We ran r2SCAN+rVV10 on S replacing O near the interface of amorphous HfO2 on a single WS2 layer (layer: amorphous HfO2, distance from interface 1: 0.7 Å, bonded atoms: 2 Hf) (remark: one site in one model; a metastable level in HSE06; the same calculation in HSE06 missed its lab check) and found that its transition level above valence band of monolayer WS2 (+1/0) is 0.20 eV.